Calculated properties

compound, symmetry, functional, remark, ΔH_f [eV per atom]
HfTiMnRh, P4mm, r2SCAN+rVV10, doubtful: it includes the strain energy of another functional's geometry, -0.57
ZnAl2SnP4, I-42m, PET-OMAD-S (machine-learned potential), -, -0.37